{"formula": "monoclinic manganese phosphorus trisulfide", "sg": "C2/m", "case": "cobalt on the manganese site (Co_{Mn}), 1 of 6 replaced", "xc": "DFT (LDA)", "net magnetic moment of the simulation cell (spin only) [μ_B]": 2.001, "largest atomic spin magnetic moment [μ_B]": 4.069}
{"formula": "Cs5CuO2Te", "sg": "P4/mmm", "case": "Cd substituting for Cu, 1 in 4", "xc": "hybrid DFT (HSE06)", "remark": "doubtful", "net magnetic moment of the simulation cell (spin only) [μ_B]": 1}